Computed values

According to rev-vdW-DF2, CH3CH2C(O)CCHCHC/Co(0001) (remark: this method missed its lab check) has a formation energy (against CH4(g), H2O(g) and H2(g)) of 6.65 eV.

According to optB88-vdW//rev-vdW-DF2, Ti(CH3)Cl2/γ-TiAl(110) (Al-terminated) (remark: the same calculation in rev-vdW-DF2 missed its lab check) has a formation energy (against Ti(s), CH4(g), HCl(g) and H2(g)) of -3.67 eV.

According to optB88-vdW//rev-vdW-DF2, AlCl2 adsorbed on Mo(321) (remark: the same calculation in rev-vdW-DF2 missed its lab check; some starts fell apart, so it may be short-lived) has a formation energy (against Al(s), HCl(g) and H2(g)) of -4.94 eV.

At the rev-vdW-DF2 level, NH2 adsorbed on F-precovered Ir(111) with 7.8 F atoms per nm² (1.03 nm² cell) (remark: this method missed its lab check on clean surfaces) shows a formation energy (against NH3(g) and H2(g)) of -1.06 eV and a change in adsorption energy from the clean surface (positive if weaker) of -0.56 eV.

According to RPBE//rev-vdW-DF2, Ru(dmbd)(CO)2 adsorbed on Al-terminated RuAl(100) (dmbd: 2,3-dimethylbutadiene) (remark: the same calculation in rev-vdW-DF2 missed its lab check) has a formation energy (against Ru(s), CH4(g), H2O(g) and H2(g)) of 9.19 eV.

At the RPBE//rev-vdW-DF2 level, Ir(C2H5)F5 adsorbed on the Al/Ir termination of IrAl(110) (remark: the same calculation in rev-vdW-DF2 missed its lab check) shows a formation energy (against Ir(s), CH4(g), HF(g) and H2(g)) of 3.95 eV.

According to HISS, an interstitial N2 molecule in amorphous InGaZnO4 (cooled at 270 K/ps) (at a site beside a void where it rests at charge 0 as an N2 molecule, with N bonded to Zn at 2.41 Å, and N bonded to no metal, Fermi level at the conduction band minimum, against N2 gas) (remark: a learned potential made the glass; not checked against measurements; without dispersion; one site in one model; includes a lasting rearrangement of the glass) has a formation energy (charge 0) of 1.31 eV.

According to rev-vdW-DF2, Mo(HCl)N adsorbed on Mo/N-terminated β-Mo2N(001) (remark: this method missed its lab check; some starts fell apart, so it may be short-lived) has a formation energy (against Mo(s), HCl(g), NH3(g) and H2(g)) of 0.62 eV.

According to r²SCAN, a Si vacancy near the interface of SiO2 on Si(110) (4.7 Å into the Si from interface 1, at a site bonded to 4 Si, Fermi level at the VBM of Si, against Si) (remark: one site in one model; not checked against measurements) has a formation energy (charge 0) of 3.92 eV, a formation energy (charge -1) of 4.40 eV and a formation energy (charge -2) of 5.22 eV.

According to rev-vdW-DF2, cyclo-CCCHCHCH adsorbed on the Al/Rh-terminated RhAl(110) surface (remark: this method missed its lab check) has a formation energy (against CH4(g) and H2(g)) of 6.17 eV.

According to RPBE//rev-vdW-DF2, Ru(cymene) adsorbed on Ru(10-15) (cymene: p-cymene) (remark: the same calculation in rev-vdW-DF2 missed its lab check) has a formation energy (against Ru(s), CH4(g) and H2(g)) of 9.62 eV.

According to HISS, a substitutional fluorine impurity (F_O) in amorphous In2O3 (at an O site originally bonded to In at 2.10 Å, In at 2.18 Å, In at 2.21 Å, In at 2.22 Å, Fermi level at the conduction band minimum, against ½F2 and ½O2) (remark: a learned potential made the glass; not checked against measurements; one site in one model; includes a lasting rearrangement of the glass) has a formation energy (charge -1) of 0.86 eV.

According to HSE06, Cl occupying the oxygen site in amorphous 1:2:1 In-Ga-Zn oxide (at an O site originally bonded to Ga at 1.86 Å, In at 2.06 Å, In at 2.16 Å, Fermi level at the conduction band minimum, against ½Cl2 and ½O2) (remark: a learned potential made the glass; not checked against measurements; one site in one model; may include the glass's own relaxation) has a formation energy (charge +1) of 1.96 eV.

At the HISS level, a-Ga2O3 with interstitial F (at a site where it rests at charge -1 as a fluoride ion, with F bonded to Ga at 1.95 Å, Ga at 1.98 Å, Fermi level at the conduction band minimum, against ½F2) (remark: a learned potential made the glass; not checked against measurements; one site in one model) shows a formation energy (charge -1) of -4.50 eV.

At the RPBE//rev-vdW-DF2 level, SiN(C(CH3)(NCH3))(CH3) adsorbed on Co/Si-terminated CoSi(100) (remark: the same calculation in rev-vdW-DF2 missed its lab check) shows a formation energy (against CH4(g), NH3(g), SiH4(g) and H2(g)) of 5.11 eV.

At the HSE06 level, F on O's site in amorphous In-Ga-Zn oxide (In:Ga:Zn = 1:3:6) (at an O site originally bonded to Ga at 1.83 Å, Zn at 1.94 Å, Zn at 1.94 Å, Zn at 2.40 Å, Fermi level at the conduction band minimum, against ½F2 and ½O2) (remark: a learned potential made the glass; not checked against measurements; one site in one model) shows a formation energy (charge +1) of -0.49 eV and a formation energy (charge -1) of 0.78 eV.

According to HSE06, O interstitial near the interface of SiO2 and Si0.75Ge0.25(110) strained to Si (0.3 Å into the Si0.75Ge0.25 from interface 1, bonded to 2 Si at charge 0, Fermi level at the VBM of Si0.75Ge0.25, against O2 molecules) (remark: one site in one model; not checked against measurements) has a formation energy (charge 0) of -3.87 eV.

At the HSE06 level, a Si vacancy close to the SiO2/4H-SiC interface, SiO2 covering both polar faces of the 4H-SiC (3.2 Å into the 4H-SiC from interface 1, the Si face, (0001), of 4H-SiC against SiO2, at a site bonded to 4 C, Fermi level at the VBM of 4H-SiC, against Si) (remark: one site in one model; not checked against measurements) shows a formation energy (charge -1) of 9.35 eV, a formation energy (charge -2) of 11.46 eV, a formation energy (charge -3) of 14.21 eV and a formation energy (charge -4) of 17.46 eV.

According to RPBE//rev-vdW-DF2, CH3N(CH3)CH2C(CH3)(O)O/Cu(111) (remark: the same calculation in rev-vdW-DF2 missed its lab check) has a formation energy (against CH4(g), NH3(g), H2O(g) and H2(g)) of 7.83 eV.

According to r²SCAN, near-interface H interstitial in the m-ZrO2(001)/a-SiO2 stack (0.9 Å into the amorphous SiO2 from interface 1, bonded to 1 O at charge +1, bonded to 1 Si at charge -1, Fermi level at the VBM of monoclinic ZrO2, against H2 molecules) (remark: one site in one model; includes a wider rearrangement of the stack; not checked against measurements) has a formation energy (charge -1) of 3.84 eV.

At the HISS level, N on O's site in amorphous In-Ga-Zn oxide (In:Ga:Zn = 1:1:2) (at an O site originally bonded to Zn at 1.93 Å, Zn at 2.01 Å, In at 2.08 Å, Zn at 2.11 Å, Fermi level at the conduction band minimum, against ½N2 and ½O2) (remark: a learned potential made the glass; not checked against measurements, and a related check on crystals missed; one site in one model) shows a formation energy (charge +1) of 6.25 eV and a formation energy (charge -1) of 3.98 eV.

At the DD-PBE0 level, F occupying the oxygen site in amorphous 2:1:3 In-Ga-Zn oxide (at an O site originally bonded to Zn at 1.94 Å, Zn at 1.97 Å, In at 2.12 Å, In at 2.27 Å, Fermi level at the conduction band minimum, against ½F2 and ½O2) (remark: a learned potential made the glass; not checked against measurements; one site in one model) shows a formation energy (charge +1) of -0.60 eV.

At the r²SCAN+rVV10//rev-vdW-DF2 level, CH3CH2C adsorbed on Ni/Si-terminated NiSi(111) (remark: the same calculation in rev-vdW-DF2 missed its lab check) shows a formation energy (against CH4(g) and H2(g)) of 2.26 eV.

At the r²SCAN+rVV10//rev-vdW-DF2 level, RhH(CO)3/Rh(111) (remark: the same calculation in rev-vdW-DF2 missed its lab check; the slab's lower magnetic state isn't used) shows a formation energy (against Rh(s), CH4(g), H2O(g) and H2(g)) of 3.51 eV.